Calculated properties

## HfSi in Pnma, #62, (210) face, outer planes as cut: Si2/Hf2/Hf2/Si2 at depths of 0.0/0.2/0.7/0.8 Å, axes: 6.9 × 3.8 × 5.2 Å
optB88-vdW//rev-vdW-DF2 results
remark: not checked against measurements
work function Φ: 4.37 eV